{"formula": "4H-SiC", "case": "vacancy–O defect pair (V_Si–O_i), on the hexagonal site of Si, net spin 0 μB at charge 0 and 1 μB at charge -1", "xc": "DFT (r2SCAN)", "remark": "the same atoms are lower as another defect; the spin is unsure; may be a broken-symmetry spin state; other motions may carry the capture; such barriers missed their lab check, and real ones can be far lower", "ΔE_b for e⁻ capture (Marcus), initial charge state 0 [eV]": 0.21}